First-principles data

Within GGA-PBEsol, Ba3SrO4 [Pm-3m] is found to have a formation enthalpy of -2.62 eV atom⁻¹.
ZnNiV₄ [P4/mmm] was studied in RPA@r2SCAN, where its formation enthalpy equals -0.06 eV atom⁻¹.
2H-CuYO₂ [P6₃/mmc] was studied in LDA, where its formation enthalpy equals -2.64 eV atom⁻¹.
Within r²SCAN, MgCu₂GeTe₄ [I4̄2m] is found to have a formation enthalpy of -0.34 eV atom⁻¹.
La2YF3Br6 [C2/m] was studied in r2SCAN+D3(BJ)-ATM, where its formation enthalpy equals -3.06 eV atom⁻¹.
Ru₃WN₄ [Pmm2] was studied in HSE06 (remark: doubtful: it includes the strain energy of another functional's geometry), where its formation enthalpy equals 0.40 eV atom⁻¹.
Within r²SCAN, LiCuSc2Te4 [I-42m] is found to have a formation enthalpy of -0.98 eV atom⁻¹.
Ti₂CSi [Imm2] was studied in vdW-DF2, where its formation enthalpy equals -0.28 eV atom⁻¹.
Within LDA, SnCoFeCr [F4̄3m] is found to have a formation enthalpy of 0.09 eV atom⁻¹.
Zn₂Hg₃Se₅ [R3m] was studied in GGA-PBEsol, where its formation enthalpy equals -0.36 eV atom⁻¹.
Within GGA-PBEsol, YScZn2 [Fm-3m] is found to have a formation enthalpy of -0.35 eV atom⁻¹.
Within PET-OMat-S (machine-learned potential), NbAgSe₃ [Cmcm] is found to have a formation enthalpy of -0.51 eV atom⁻¹.
SnIrHfLi [F4̄3m] was studied in AM05, where its formation enthalpy equals -0.75 eV atom⁻¹.
Within LDA, La₂MgSr [Pmm2] is found to have a formation enthalpy of 0.04 eV atom⁻¹.
Within r²SCAN, MgCaSe₂ [R3m] is found to have a formation enthalpy of -1.79 eV atom⁻¹.
IrPbF₆ [R3̄] was studied in LDA (remark: doubtful: it includes the strain energy of another functional's geometry), where its formation enthalpy equals -1.96 eV atom⁻¹.
Within HSE06, K2Tl3InI6 [C2] is found to have a formation enthalpy of -1.06 eV atom⁻¹.
Within GGA-PBEsol, Bi₃Mn₆Se₂S [C2/m] (remark: not the ground state) is found to have a formation enthalpy of 0.04 eV atom⁻¹.
AlAgGeS₄ [I4̄] was studied in HSE06, where its formation enthalpy equals -0.66 eV atom⁻¹.
CuBS₂ [I4̄2d] was studied in LDA, where its formation enthalpy equals -0.51 eV atom⁻¹.
Sn₂Zn₄Cd₅Mg [I4/mmm] was studied in r²SCAN, where its formation enthalpy equals 0.10 eV atom⁻¹.
Within GGA-PBEsol, MgAlInSe4 [Imma] is found to have a formation enthalpy of -0.82 eV atom⁻¹.
Within r2SCAN+rVV10, NiZr₂S₄ [Cm] is found to have a formation enthalpy of -1.65 eV atom⁻¹.
CaNa₄Sb₂ [R3̄m] was studied in PET-OMAD-S (machine-learned potential), where its formation enthalpy equals -0.55 eV atom⁻¹.